DFT (PBE) predicts that Be3PBi in Pmm2 has an average volume per atom of 16 Å³ per atom. DFT (PBE) gives Cd5HgS2Se4 in P3m1 (+0.8% biaxial strain in the (0001) plane) an average volume per atom of 29 Å³ per atom.